First-principles data

We ran HSE06 on the N_O–Hᵢ center in monoclinic InGaZnO₄ [P2/m] (ordered alloy structure) (remark: N_O–H_i(+5) may not be converged) and found that its (5+/0) transition level above the valence band is 0.68 eV and its (5+/0) transition level below the conduction band is 2.30 eV.